First-principles data

According to harmonic transition-state theory on r2SCAN+rVV10//rev-vdW-DF2, the decomposition of surface-bound CH2CH2I to surface-bound CH2CHI and hydrogen adatom on Mo(110) (remark: the same calculation in rev-vdW-DF2 missed its lab check on barriers; the path may rise further; only an estimate, as no saddle converged; a reactant or product has no intact minimum) has a log10 of the forward rate constant in s⁻¹ (200 °C) of 11.1, a log10 of the forward rate constant in s⁻¹ (300 °C) of 11.3 and a log10 of the forward rate constant in s⁻¹ (400 °C) of 11.5.

According to harmonic transition-state theory on optB88-vdW//rev-vdW-DF2, the reaction of adsorbed CH3CH2OH with adsorbed Cl to give adsorbed CH3CH2O and adsorbed HCl on Rh(111) pre-covered with 6.0 Cl atoms per nm² (1.01 nm² cell) (remark: the same calculation in rev-vdW-DF2 missed its lab check on clean surfaces' barriers) has a log10 of the forward rate constant in s⁻¹ (200 °C, per site at unit coverages) of -3.7, a log10 of the forward rate constant in s⁻¹ (300 °C, per site at unit coverages) of -1.0, a log10 of the forward rate constant in s⁻¹ (400 °C, per site at unit coverages) of 0.9 and a log10 of the backward rate constant in s⁻¹ (300 °C, per site at unit coverages) of 6.8.

At the harmonic transition-state theory on RPBE//rev-vdW-DF2 level, the surface reaction HI(ads) + O(ads) → OH(ads) + I(ads) on Ru(0001) bearing 11.8 preadsorbed O per nm² (1.02 nm² cell) shows a log10 of the forward rate constant in s⁻¹ (200 °C, per site at unit coverages) of 9.2, a log10 of the forward rate constant in s⁻¹ (300 °C, per site at unit coverages) of 9.7, a log10 of the forward rate constant in s⁻¹ (400 °C, per site at unit coverages) of 10.1 and a log10 of the backward rate constant in s⁻¹ (300 °C, per site at unit coverages) of 1.1.

According to harmonic transition-state theory on r2SCAN+rVV10//rev-vdW-DF2, the decomposition of surface-bound H2O to surface-bound OH and hydrogen adatom on Ir(211) (remark: the same calculation in rev-vdW-DF2 missed its lab check on barriers) has a log10 of the forward rate constant in s⁻¹ (200 °C) of 6.4, a log10 of the forward rate constant in s⁻¹ (300 °C) of 7.3, a log10 of the forward rate constant in s⁻¹ (400 °C) of 8.0, a log10 of the backward rate constant in s⁻¹ (300 °C, per site at unit coverages) of 0.3 and a log10 of the reaction probability per collision from the gas (300 °C) of -0.3.

At the harmonic transition-state theory on RPBE//rev-vdW-DF2 level, H atom transfer from adsorbed CH2 to the Si-terminated NiSi2(111) surface, leaving CH* shows a log10 of the forward rate constant in s⁻¹ (200 °C) of -1.8, a log10 of the forward rate constant in s⁻¹ (300 °C) of 0.7, a log10 of the forward rate constant in s⁻¹ (400 °C) of 2.6 and a log10 of the backward rate constant in s⁻¹ (300 °C, per site at unit coverages) of 4.4.

At the harmonic transition-state theory on optB88-vdW//rev-vdW-DF2 level, the reaction AlH3(N(CH3)3)* → AlH3* + N(CH3)3* on Al/Sc-terminated Al3Sc(111) precovered with 16.4 Al per nm² (1.16 nm² cell) (remark: the same calculation in rev-vdW-DF2 missed its lab check on clean surfaces' barriers; the surface itself rearranges; the layer rearranges into a lower form than its reference; only an estimate, as no saddle converged; may be too fast, as any rise to the separated fragments isn't counted) shows a log10 of the forward rate constant in s⁻¹ (200 °C) of 7.4, a log10 of the forward rate constant in s⁻¹ (300 °C) of 8.5, a log10 of the forward rate constant in s⁻¹ (400 °C) of 9.3 and a log10 of the reaction probability per collision from the gas (300 °C) of 0.0.

At the harmonic transition-state theory on RPBE//rev-vdW-DF2 level, the reaction Ti(CH3)Cl3* + AlH2* → Ti(CH3)Cl2* + AlH2Cl* on Al-terminated γ-TiAl(110) shows a log10 of the forward rate constant in s⁻¹ (200 °C, per site at unit coverages) of 8.7, a log10 of the forward rate constant in s⁻¹ (300 °C, per site at unit coverages) of 9.4 and a log10 of the forward rate constant in s⁻¹ (400 °C, per site at unit coverages) of 9.9.

At the harmonic transition-state theory on RPBE//rev-vdW-DF2 level, the reaction Ti(CH3C(CH2)CH3)F3* → TiF3* + CH3C(CH2)CH3* on Al-terminated Al3Ti(110) (remark: no saddle was found on the path) shows a log10 of the forward rate constant in s⁻¹ (200 °C) of 13.0, a log10 of the forward rate constant in s⁻¹ (300 °C) of 13.1, a log10 of the forward rate constant in s⁻¹ (400 °C) of 13.1 and a log10 of the backward rate constant in s⁻¹ (300 °C, per site at unit coverages) of 11.5.

At the harmonic transition-state theory on RPBE//rev-vdW-DF2 level, the reaction Al(EtCp)* → Al* + (EtCp)* on Al/Ir-terminated IrAl(110) (remark: the saddle has no imaginary mode on a rigid slab) shows a log10 of the forward rate constant in s⁻¹ (200 °C) of -6.0, a log10 of the forward rate constant in s⁻¹ (300 °C) of -2.8, a log10 of the forward rate constant in s⁻¹ (400 °C) of -0.6, a log10 of the backward rate constant in s⁻¹ (300 °C, per site at unit coverages) of 7.8 and a log10 of the reaction probability per collision from the gas (300 °C) of 0.0.

At the harmonic transition-state theory on rev-vdW-DF2 level, the reaction CoI* → Co* + I* on the Co/Si-terminated CoSi(100) surface (remark: this method missed its lab check on barriers) shows a log10 of the forward rate constant in s⁻¹ (200 °C) of 3.7, a log10 of the forward rate constant in s⁻¹ (300 °C) of 5.2, a log10 of the forward rate constant in s⁻¹ (400 °C) of 6.3 and a log10 of the backward rate constant in s⁻¹ (300 °C, per site at unit coverages) of 11.7.

According to harmonic transition-state theory on rev-vdW-DF2, the decomposition of surface-bound SiHCl to surface-bound SiH and chlorine adatom on Co(0001) (remark: this method missed its lab check on barriers) has a log10 of the forward rate constant in s⁻¹ (200 °C) of 11.8, a log10 of the forward rate constant in s⁻¹ (300 °C) of 11.9, a log10 of the forward rate constant in s⁻¹ (400 °C) of 11.9 and a log10 of the backward rate constant in s⁻¹ (300 °C, per site at unit coverages) of 7.4.

According to harmonic transition-state theory on r2SCAN+rVV10//rev-vdW-DF2, SiH3(ads) → SiH2(ads) + H(ads) on Ti5Si3(0001) with mixed Si/Ti termination (remark: the same calculation in rev-vdW-DF2 missed its lab check on barriers; run without spin, with rev-vdW-DF2's change with spin added; the program warned about an electronic state) has a log10 of the forward rate constant in s⁻¹ (200 °C) of 6.2, a log10 of the forward rate constant in s⁻¹ (300 °C) of 7.4, a log10 of the forward rate constant in s⁻¹ (400 °C) of 8.2 and a log10 of the backward rate constant in s⁻¹ (300 °C, per site at unit coverages) of 1.4.

At the harmonic transition-state theory on rev-vdW-DF2 level, the surface reaction Ta(NH)Cl2(a) → Ta(NH)Cl(a) + Cl(a) on the N termination of ε-TaN(10-11) (remark: this method missed its lab check on barriers; the barrier may be far too high, as the path may not begin at the reactant's lowest pose) shows a log10 of the forward rate constant in s⁻¹ (200 °C) of 6.1, a log10 of the forward rate constant in s⁻¹ (300 °C) of 7.3, a log10 of the forward rate constant in s⁻¹ (400 °C) of 8.1 and a log10 of the backward rate constant in s⁻¹ (300 °C, per site at unit coverages) of 6.0.

At the harmonic transition-state theory on RPBE//rev-vdW-DF2 level, the reaction AlH(N(CH3)2)2* → Al(N(CH3)2)2* + H* on Al/Ni-terminated NiAl(110) shows a log10 of the forward rate constant in s⁻¹ (200 °C) of 13.0, a log10 of the forward rate constant in s⁻¹ (300 °C) of 13.1, a log10 of the forward rate constant in s⁻¹ (400 °C) of 13.1, a log10 of the backward rate constant in s⁻¹ (300 °C, per site at unit coverages) of 11.7 and a log10 of the reaction probability per collision from the gas (300 °C) of 0.0.

At the harmonic transition-state theory on RPBE//rev-vdW-DF2 level, the reaction RuCl2(CO)3* + H* → RuCl(CO)3* + HCl* on Al-terminated RuAl(100) (remark: only an estimate, as no saddle converged) shows a log10 of the forward rate constant in s⁻¹ (200 °C, per site at unit coverages) of -7.9, a log10 of the forward rate constant in s⁻¹ (300 °C, per site at unit coverages) of -4.3, a log10 of the forward rate constant in s⁻¹ (400 °C, per site at unit coverages) of -1.8 and a log10 of the backward rate constant in s⁻¹ (300 °C, per site at unit coverages) of 6.4.

At the harmonic transition-state theory on rev-vdW-DF2 level, the reaction cyclo[CH(SiCl)CHCHCHCH]* → (Cp)* + SiCl* on Si/Ti-terminated C54-TiSi2(131) (axes a < b < c) (remark: this method missed its lab check on barriers; an earlier saddle may be higher) shows a log10 of the forward rate constant in s⁻¹ (200 °C) of 10.6, a log10 of the forward rate constant in s⁻¹ (300 °C) of 11.1, a log10 of the forward rate constant in s⁻¹ (400 °C) of 11.4 and a log10 of the backward rate constant in s⁻¹ (300 °C, per site at unit coverages) of 2.2.

According to harmonic transition-state theory on optB88-vdW//rev-vdW-DF2, the decomposition of adsorbed Ta((CH3)3CN) to an adsorbed Ta atom and adsorbed (CH3)3CN on the Al-terminated (110) surface of Al3Ta (remark: the same calculation in rev-vdW-DF2 missed its lab check on barriers; the saddle has no imaginary mode on a rigid slab; a much lower path may exist; an earlier saddle may be higher) has a log10 of the forward rate constant in s⁻¹ (200 °C) of -5.6, a log10 of the forward rate constant in s⁻¹ (300 °C) of -2.7, a log10 of the forward rate constant in s⁻¹ (400 °C) of -0.6 and a log10 of the backward rate constant in s⁻¹ (300 °C, per site at unit coverages) of 3.8.